Ti₆O in P3̄1c, No. 163, (112̄2) slab; DFT (r2SCAN); surface energy: 2.07 J m⁻²
Hf₂YN₃ in P3̄m1, No. 164, (0001) slab; DFT (r2SCAN); surface energy: 2.24 J m⁻²
Ni₇Gd₃B₂ in P6₃/mmc, No. 194, (101̄2) slab; DFT (r2SCAN); surface energy: 1.77 J m⁻²
Au₂Ta in P6/mmm, No. 191, (303̄1) slab; DFT (r2SCAN); surface energy: 1.88 J m⁻²